Simulation summary

According to PBE+U, tetragonal EuIr₂Pb₂ (#129) has a magnetization M of 1.42 μB/atom.
According to SCAN, cubic TiAgAl₂ (#225) has a computed band gap of 0.00 eV.
At the r²SCAN level, NaCl-type CdS shows a K0 of 83 GPa. In experiments on CdS (wurtzite, P63mc), the bulk modulus is 62 GPa (298 K).
At the PET-OMat-S (machine-learned potential) level, hexagonal Ru₃Ni (#187) (+2% equibiaxial strain in (0001)) (remark: without LO-TO splitting) shows a maximum zone-center phonon frequency (no LO-TO splitting) of 269 1/cm.